Computed values

- Al$_7$In$_5$S$_{18}$ (P1, No. 1): hybrid DFT (HSE06) volume per atom 23.6 A^3/atom
- Cs2BaSrSi2Te6 (C2): DFT (r2SCAN) volume per atom 44.5 A^3/atom